First-principles data

When the aqueous equilibrium [RuO3(OH)(H2O)]⁻ ⇌ [RuO3(OH)2]²⁻ + H⁺ is calculated with ωB97M-V/C-PCM//B3LYP-D4 with no outer waters and a literature proton hydration energy (remark: the same calculation in ωB97M-V/SMD missed its lab check), the pKa (25 °C) is 14.0.

When the reaction [SeO₂(OH)]⁻(aq) ⇌ [SeO₃]²⁻(aq) + H⁺(aq) is calculated with r2SCAN-D4/SMD//B3LYP-D4 with 12 explicit outer waters (remark: the same calculation in ωB97M-V/SMD missed its lab check; the method's mean absolute error on like measurements is 2.6 log units), the pKa (25 °C) is 6.9.

When the solution-phase equilibrium [CoCl(H₂O)₅]⁺ ⇄ [CoCl(OH)(H₂O)₃] + H⁺ + H₂O (solvent: water) is calculated with ωB97M-V/SMD//B3LYP-D4 with no outer waters and a literature proton hydration energy (remark: this method missed its lab check; the method's mean absolute error on like measurements is 4.1 log units), the pKa (25 °C) is 8.7 and the ΔG° of reaction at 25 °C is 49.4 kJ mol⁻¹.

We ran r2SCAN-D4/SMD//B3LYP-D4 with 12 explicit outer waters on the loss of H⁺ from [Al(C₃H₃O₄)(H₂O)₄]²⁺ to form [Al(C₃H₂O₄)(H₂O)₄]⁺ in aqueous solution (ligand, in any protonation state: malonate) (remark: the same calculation in ωB97M-V/SMD missed its lab check; the method's mean absolute error on like measurements is 2.6 log units) and found that its pKa (25 °C) is -2.5.

We ran r2SCAN-D4/SMD//B3LYP-D4 with no outer waters and a literature proton hydration energy on the acid dissociation [MoOF₃(OH)(H₂O)] ⇌ [MoO₂F₃(H₂O)]⁻ + H⁺ in water (remark: the same calculation in ωB97M-V/SMD missed its lab check; the method's mean absolute error on like measurements is 4.0 log units) and found that its pKa (25 °C) is -6.2.

When the aqueous equilibrium [In(C2H6O7P2)(H2O)4]⁺ ⇌ [In(C2H6O7P2)(OH)(H2O)3] + H⁺ (ligand, in any protonation state: 1-hydroxyethane-1,1-diphosphonate) is calculated with PBE0-D3(BJ)/SMD//B3LYP-D4 with no outer waters and a literature proton hydration energy (remark: the same calculation in ωB97M-V/SMD missed its lab check; the method's mean absolute error on like measurements is 4.1 log units), the pKa (25 °C) is 3.5.

When the aqueous equilibrium [BF2(OH)2]⁻ ⇌ [BOF2(OH)]²⁻ + H⁺ is calculated with ωB97M-V/C-PCM//B3LYP-D4 with no outer waters and a literature proton hydration energy (remark: the same calculation in ωB97M-V/SMD missed its lab check), the pKa (25 °C) is 35.3.

When the dissociation of [Cu(C₂H₈N₂)(H₂O)]⁺ into [Cu(C₂H₈N₂)(OH)] and H⁺ in aqueous solution (ligand, in any protonation state: ethylenediamine) is calculated with r2SCAN-D4/SMD//B3LYP-D4 with 12 explicit outer waters (remark: the same calculation in ωB97M-V/SMD missed its lab check; the method's mean absolute error on like measurements is 2.6 log units), the pKa (25 °C) is 4.9.

When the loss of one H⁺ and 2 H₂O from [Hg(H₂O)₆]²⁺ to give [Hg(OH)(H₂O)₃]⁺ in aqueous solution is calculated with ωB97M-V/SMD//B3LYP-D4 with 12 explicit outer waters (remark: this method missed its lab check; the method's mean absolute error on like measurements is 1.6 log units), the pKa (25 °C) is 4.2 and the ΔG° of reaction at 25 °C is 23.9 kJ mol⁻¹.

When the dissociation of [Ru(OH)₂(H₂O)₄]⁺ into [Ru(OH)₃(H₂O)₃] and H⁺ in aqueous solution is calculated with ωB97M-V/C-PCM//B3LYP-D4 with no outer waters and a literature proton hydration energy (remark: the same calculation in ωB97M-V/SMD missed its lab check), the pKa (25 °C) is 5.9.

We ran LC-ωPBE-D3(BJ)/SMD//B3LYP-D4 with no outer waters and a literature proton hydration energy on the aqueous equilibrium [CuF3(H2O)]⁻ ⇌ [CuF3(OH)]²⁻ + H⁺ (remark: the same calculation in ωB97M-V/SMD missed its lab check; the method's mean absolute error on like measurements is 4.1 log units) and found that its pKa (25 °C) is 14.9.

When the solution-phase equilibrium [Hf(OH)₂(H₂O)₆]²⁺ ⇌ [Hf(OH)₃(H₂O)₄]⁺ + H⁺ + H₂O (solvent: water) is calculated with DLPNO-CCSD(T)/CBS//B3LYP-D4 plus ωB97M-V/SMD solvation with no outer waters and a literature proton hydration energy (remark: the same calculation in ωB97M-V/SMD missed its lab check; the method's mean absolute error on like measurements is 4.4 log units), the pKa (25 °C) is -1.1.